Calculated properties

PBEsol gives the (11-20) surface of AlB2-type CaGa2 (P6/mmm) (8.6 Å film) (remark: doubtful: it includes the strain energy of another functional's geometry) a surface energy of 1.15 J/m^2.